Compound; Case; Method; Remark; ¹⁷O quadrupole coupling constant (C_Q) [MHz]; η_Q
InGaZnO₄ (amorphous, quench rate = 270 K/ps); "O atom (bonded to 1 In and 3 Ga; to 1 In and 2 Ga without the defect; 3.15 Å from the defect) at an O vacancy (charge +2; the missing O was bonded to 1 In, 2 Ga and 1 Zn; nearest metals Ga at 2.1 Å, In at 2.2 Å, Ga at 2.3 Å, Zn at 2.4 Å and Ga at 3.6 Å)"; r²SCAN; "such values missed their lab check; a learned potential made the glass; the sign means little, as η is near 1"; -2.56; 0.91